First-principles data

Ca4Ag2Au [R-3m] | DFT-r2SCAN | width of the energy range where the principal components of Re ε differ in sign 0.00 eV | mean imaginary part of the interband dielectric function from 800 to 2500 nm 42
Ca$_{4}$Ni$_{3}$Bi$_{8}$ [P$\bar{4}$m2, no. 115] | r2SCAN+rVV10 | theoretical energy gap including spin-orbit interaction 0.00 eV
EuAcAl$_{3}$O$_{7}$ [P2$_{1}$, no. 4] | DFT-r2SCAN | ΔE$_{hull}$ 0.0 meV per atom | atomization energy per atom 6.45 eV atom⁻¹ | D$_{calc}$ 5.67 g/cm³ | energy of formation including the spin-orbit interaction -3.422 eV atom⁻¹
CoPt$_{2}$ [Cmcm, no. 63] | DFT-r2SCAN | NN Co–Pt separation 2.58 Å
Ca$_{2}$Mg$_{3}$Cu$_{2}$Ga [Cm, no. 8] | DFT-r2SCAN | average QTAIM atomic volume of Ca 16.1 Å³ | average QTAIM atomic volume of Mg 12.9 Å³ | average QTAIM atomic volume of Cu 30.7 Å³ | average QTAIM atomic volume of Ga 42.4 Å³
C$_{8}$H$_{10}$ClN$_{3}$O$_{2}$ [P$\bar{1}$, no. 2] | r2SCAN+rVV10 shifted to the HSE06 gap | n$_{∞}$ 1.74 | high-frequency dielectric constant 3.03 | refractive index n (λ = 589 nm) 1.78 | Δn(λ → ∞) 0.255 | birefringence (λ = 589 nm) 0.286 | Abbe value 25
Pd$_{6}$Ag$_{5}$Sb [Immm, no. 71], 121Sb Mössbauer spectrum | DFT-r2SCAN | chemical isomer shift of antimony with respect to InSb 1.57 mm/s | quadrupole coupling eQV_zz at the Sb site 2.81 mm/s | main component V$_{zz}$ of the EFG tensor at Sb -6.42 ×10²¹ V/m² | asymmetry parameter of the electric field gradient at Sb 0.60
Sc12IrIn3 [P4/mmm] | DFT-r2SCAN | number of electrons in occupied 3d states per Sc atom 1.9 | E$_{F}$-referenced center of mass of the occupied Sc 3d partial DOS -1.21 eV | number of electrons in occupied 5d states per Ir atom 8.0 | E$_{F}$-referenced center of mass of the occupied Ir 5d partial DOS -2.69 eV | number of electrons in occupied 5s states per In atom 1.3 | E$_{F}$-referenced center of mass of the occupied In 5s partial DOS -5.83 eV
TlLaGeS$_{4}$ [P2$_{1}$/m, no. 11] | r2SCAN+rVV10 | NN Ge–S separation 2.18 Å | NN La–S separation 2.90 Å | NN Tl–S separation 3.22 Å
NbCo$_{2}$Ru [P4/mmm, no. 123] | DFT-r2SCAN | magnitude of the Co quadrupole coupling constant 16.8 MHz | highest nuclear quadrupole resonance frequency of cobalt 3.57 MHz | main component V$_{zz}$ of the EFG tensor at Ru -1.23 ×10²¹ V/m² | asymmetry parameter of the electric field gradient at Ru 0.00 | magnitude of the Ru quadrupole coupling constant 13.7 MHz | highest nuclear quadrupole resonance frequency of ruthenium 4.10 MHz
HfNb$_{2}$Ru$_{5}$B$_{2}$ [Cmmm, no. 65] | DFT-r2SCAN | plasma frequency 2.42 eV | square root of the mean-square Fermi velocity 3.57 ×10⁵ m/s | product of resistivity and mean free path 32.8 ×10⁻¹⁶ Ω m² | lowest plasma frequency ω$_{p}$ 1.68 eV | max. plasma freq. 3.34 eV | ρ × λ (best axis) 19.1 ×10⁻¹⁶ Ω m²
Sc5TiRu6 [Immm] | DFT-r2SCAN | average QTAIM atomic volume of Sc 9.9 Å³ | average QTAIM atomic volume of Ti 9.8 Å³ | average QTAIM atomic volume of Ru 22.0 Å³
Hf$_{2}$Zr$_{3}$Rh [Cmmm, no. 65] | DFT-r2SCAN | modulus of elasticity in shear 47.5 GPa | Young's modulus of elasticity 125 GPa | Poisson coefficient 0.31 | D$_{calc}$ 9.68 g/cm³ | modulus of hydrostatic compression 111 GPa | universal anisotropy index A^U 0.19
In4Sb3Se [I-42m] | r2SCAN+rVV10 | interband contribution to ε$_{2}$ at 0.5 eV 9.6 | interband contribution to ε$_{2}$ at 0.75 eV 9.8 | interband contribution to ε$_{2}$ at 1 eV 2.7 | interband contribution to ε$_{2}$ at 1.25 eV 0.93 | interband contribution to ε$_{2}$ at 1.5 eV 0.56 | interband contribution to ε$_{2}$ at 2 eV 3.7
CsLiZrCl6 [P-31c] | r2SCAN+rVV10 | hole effective mass m$_{h}$* in the (001) plane 8.5 mₑ | hole effective mass along the c axis 30 mₑ
ZnAl$_{2}$I$_{8}$ [C2/m, no. 12] | r2SCAN+rVV10 | NN Al–I separation 2.50 Å | NN Zn–I separation 2.81 Å